DFT results

We ran DFT-PBEsol on wurtzite CdSe (P63mc) (remark: without LO-TO splitting) and found that its highest Γ-point phonon frequency is 186 1/cm.